Computed values

DFT-PBEsol run on ScGeNO2 (space group Imma) finished: volume = 10.0 A^3/atom
PET-MAD-S 1.6 (machine-learned potential) run on La₂Pt (space group Pnma, no. 62) finished: volume = 28.3 A^3/atom
DFT (LDA) run on Ga2B2N3As (space group P3m1) finished: volume = 12.1 A^3/atom
rev-vdW-DF2 run on Ga2TeS (space group R3m), -1% uniaxial strain along [1-100] finished: volume = 26.1 A^3/atom